Benchmark for skutterudite Sn3Ir2Se3 (R-3)

### Density
| source | value | notes |
|---|---|---|
| DFT-r2SCAN | 8.85 g/cm³ | calculated |
| r²SCAN+rVV10 | 8.95 g/cm³ | calculated |
| experiment | 9.054 g/cm³ | rhombohedral, calculated from X-ray cell |